{"formula": "MnCu intermetallic", "sg": "P4/mmm", "xc": "WC", "density of states within about 0.4 eV of the Fermi energy [states/eV per atom]": 0.719, "maximum local spin moment [μB]": 2.805}
{"formula": "W₇Cu intermetallic", "sg": "C2/m", "xc": "r²SCAN+SOC", "formation energy [eV atom⁻¹]": 0.2}
{"formula": "KSrRhF6", "sg": "P312", "case": "+1.5% biaxial strain in the (11-20) plane, other dimensions held", "xc": "LDA", "total energy per atom referenced to zero strain [meV per atom]": 2.995, "average in-plane normal stress (+ tensile, − compressive) [GPa]": 1.981}
{"formula": "SnSi₂Ge₃", "sg": "P3m1", "xc": "PET-OMat-S (machine-learned potential)", "remark": "without LO-TO splitting", "highest phonon wavenumber at q = 0 (without LO–TO splitting) [cm-1]": 423}
{"formula": "Ti₂Tl intermetallic", "sg": "I4/mmm", "xc": "optB88-vdW", "volume per atom [A^3/atom]": 19}
{"formula": "magnesium gallium selenide", "sg": "I4̄2m", "xc": "EV93", "mean high-frequency relative permittivity": 5.877, "long-wavelength refractive index n∞ averaged over polarisation directions": 2.424}
{"formula": "Cd₄K₂RbCsAs₄", "sg": "C2/m", "case": "uniaxially strained by -1.2% along [001]", "xc": "r2SCAN", "maximum first-shell Rb–neighbour separation r_max [Å]": 3.882, "avg. transverse strain εT [%]": 0.346}
{"formula": "Hf₃Zn₂In intermetallic", "sg": "P4/mmm", "xc": "r2SCAN", "ρλ along the c-axis [10⁻¹⁶ Ω m²]": 21.88}
{"formula": "Na₂MgSnSe₄ (sodium magnesium tin selenide)", "sg": "I4̄", "xc": "PBEsol", "lowest q = 0 optical phonon frequency ν_opt (minus sign if imaginary) [cm-1]": 49.86, "mean high-frequency relative permittivity": 5.193, "long-wavelength refractive index n∞ averaged over polarisation directions": 2.279, "birefringence (ne − no)": 0.005}
{"formula": "HgZn3Se4", "sg": "P-43m", "xc": "B3LYP+SOC", "calculated minimum direct band gap [eV]": 1.459}
{"formula": "Sn₇C (tin carbide)", "sg": "Pm", "case": "+3.6% shear deformation between [001] and [010]", "xc": "SevenNet-l3i5 (machine-learned potential)", "total energy per atom referenced to zero strain [meV per atom]": 1.182, "shearing stress [GPa]": 0.340}
{"formula": "Ta₂NbRu₆Pt₃ intermetallic", "sg": "C2/m", "case": "under 4 GPa pressure", "xc": "r2SCAN", "unit-cell parameter a [Å]": 9.430, "cell parameter along the b axis [Å]": 5.519, "unit cell dimension c [Å]": 6.716, "density [g cm⁻³]": 15.65, "mean distance to the closest neighbouring atom [Å]": 2.730, "shortest Nb–neighbor distance in the first coordination shell [Å]": 2.732}
{"formula": "IrRhPt₁₀ intermetallic", "sg": "C2/m", "case": "(001)-plane biaxial strain: +1.5%", "xc": "v2-sregTM", "density of states within about 0.4 eV of the Fermi energy [states/eV per atom]": 1.515}
{"formula": "ZrNiCu₄ intermetallic", "sg": "F4̄3m", "xc": "PET-OMat-S (machine-learned potential)", "formation energy [eV atom⁻¹]": -0.1}
{"formula": "ZrMoN (zirconium molybdenum nitride)", "sg": "P4/nmm", "case": "under 12 GPa pressure", "xc": "MACE-MPA-0 (machine-learned potential)", "lowest q = 0 optical phonon frequency ν_opt (minus sign if imaginary) [cm-1]": 138.3}
{"formula": "chalcopyrite zinc silicon nitride", "xc": "SOGGA", "formation energy [eV atom⁻¹]": -0.9}
{"formula": "Al₃P₂As", "sg": "Cm", "xc": "GW (G₀W₀@r²SCAN)", "calculated minimum direct band gap [eV]": 2.404}
{"formula": "CdPb₄Se₂Te₃", "sg": "R3m", "xc": "MACE-MPA-0 (machine-learned potential)", "remark": "without LO-TO splitting", "highest phonon wavenumber at q = 0 (without LO–TO splitting) [cm-1]": 147}
{"formula": "PtRuNi₂Si₂ (platinum ruthenium nickel silicide)", "sg": "P4mm", "xc": "HSE06", "lowest q = 0 optical phonon frequency ν_opt (minus sign if imaginary) [cm-1]": 111.5}
{"formula": "Cu₆Al₂B (copper aluminum boride)", "sg": "Fm3̄m", "xc": "r2SCAN", "formation energy [eV atom⁻¹]": 0.0}
{"formula": "Pd₃Cu₂Ge (palladium copper germanide)", "sg": "Cmmm", "case": "uniaxially strained by -2% along [010]", "xc": "HSE06", "calculated energy band gap [eV]": 0.0}
{"formula": "Al₄NAs₃", "sg": "Amm2", "xc": "r2SCAN", "remark": "without LO-TO splitting", "highest phonon wavenumber at q = 0 (without LO–TO splitting) [cm-1]": 555}
{"formula": "Mo₃N (molybdenum nitride)", "sg": "P6₃22", "case": "constrained to the Ti₃N lattice", "xc": "r²SCAN+SOC", "density of states within about 0.2 eV of the Fermi energy [states/eV per atom]": 0.676}
{"formula": "Zn₃Se₂Te", "sg": "Imm2", "case": "(001) biaxial strain, ε∥ = +3%, ε⊥ = 0", "xc": "r2SCAN", "calculated minimum direct band gap [eV]": 1.391}